Computed values

| Formula | Symmetry | Case | Theory | Work function [eV] |
|---|---|---|---|---|
| Ba3BiO | Pm-3m | (100) surface plane, BaBi termination above Ba2O | r2SCAN+rVV10 | 2.02 |
| Sr2CoAuN | P4/mmm | (100) surface plane, SrAu termination above SrCoN | r²SCAN | 2.65 |
| Ho2Zn17 | R-3m | (0001) surface plane, 3 Zn termination above 3 Zn and 3 Zn | r²SCAN | 4.45 |
| SrAu3Ge | P4/nmm | (001) surface, ending in Ge over 4 Au | r²SCAN | 4.67 |